Task: estimate the WC result for FeHfSi (space group #129).
Answer: average DOS within approximately ±0.2 eV of the Fermi level 0.545 states/eV per atom

Task: estimate the r2SCAN result for Y4CGe2 (space group I4/mmm).
Answer: average DOS within approximately ±0.2 eV of the Fermi level 0.095 states/eV per atom

Q: What does HSE06 give for Ga$_4$P$_3$N (space group #221) (remark: doubtful)?
A: The average DOS within approximately ±0.2 eV of the Fermi level is 0.355 states/eV per atom.

Task: estimate the r2SCAN result for Sc2ZrPd (space group P4/mmm).
Answer: average DOS within approximately ±0.2 eV of the Fermi level 1.064 states/eV per atom and mean carrier speed at the Fermi energy 3.093 10⁵ m/s

Task: estimate the LDA result for PbCd$_3$S$_3$Se (space group #123).
Answer: average DOS within approximately ±0.2 eV of the Fermi level 0.152 states/eV per atom

Q: What does AM05 give for MgZr4N5 (space group Immm) (+3% biaxial strain in the (001) plane)?
A: The average DOS within approximately ±0.2 eV of the Fermi level is 0.263 states/eV per atom.

Q: What does LDA give for Cr$_2$Y$_2$C$_3$ (space group #12) ((001) biaxial strain, ε$_∥$ = +2%, ε$_⊥$ = 0)?
A: The average DOS within approximately ±0.2 eV of the Fermi level is 0.693 states/eV per atom.

Task: estimate the LDA result for CaScIn6 (space group P4/mmm).
Answer: average DOS within approximately ±0.2 eV of the Fermi level 0.559 states/eV per atom

Task: estimate the PBEsol result for Al$_4$AgCo$_3$ (space group #123) (pressure: 6 GPa).
Answer: average DOS within approximately ±0.2 eV of the Fermi level 0.473 states/eV per atom

Task: estimate the PBEsol result for InZn$_3$Y$_4$ (space group #166) (under biaxial strain of -1% in the (11$\bar{2}$0) plane).
Answer: average DOS within approximately ±0.2 eV of the Fermi level 0.960 states/eV per atom, energy relative to the unstrained structure 2.278 meV/atom and average in-plane stress (tensile positive) -1.414 GPa

Task: estimate the PBEsol result for In$_5$N$_3$As$_2$ (space group #160).
Answer: average DOS within approximately ±0.2 eV of the Fermi level 0.162 states/eV per atom

Q: What does r2SCAN give for NiLaLi$_2$ (space group #63) (at the lattice parameters of Mg$_2$LaNi)?
A: The average DOS within approximately ±0.2 eV of the Fermi level is 0.782 states/eV per atom.

Q: What does LDA give for IrGe (space group #62) (pressure: 9 GPa)?
A: The average DOS within approximately ±0.2 eV of the Fermi level is 0.515 states/eV per atom.

Q: What does r2SCAN give for Ta3Pd (space group Pm-3n)?
A: The average DOS within approximately ±0.2 eV of the Fermi level is 0.993 states/eV per atom, the Hill-averaged shear modulus G$_H$ is 96.41 GPa, the isotropic Young's modulus in the Voigt–Reuss–Hill (VRH) scheme is 252.2 GPa, the C11 is 424.4 GPa, the C12 is 116.6 GPa and the C44 is 69.82 GPa.

Q: What does r2SCAN give for HfTi3CrC5 (space group R3m) (-2.25% biaxial strain in the (0001) plane, other dimensions held)?
A: The average DOS within approximately ±0.2 eV of the Fermi level is 0.257 states/eV per atom, the energy relative to the unstrained structure is 22.50 meV/atom and the average in-plane stress (tensile positive) is -16.21 GPa.

Task: estimate the TASK result for Ni2AgCu5 (space group Pmm2).
Answer: average DOS within approximately ±0.2 eV of the Fermi level 0.442 states/eV per atom